Computed values

According to r²SCAN+rVV10, the reaction Ga(CH3)3(g) → Ga(CH3)2* + CH3* (dissociative adsorption) at the two atoms of one dimer (bare As and bare As) on clean InAs(001)-β2(2×4) (first-layer dimer, supercell area 2.96 nm²) has a length of the newly formed Ga-As bond in the product of 2.49 angstrom and a length of the newly formed C-As bond in the product of 1.98 angstrom.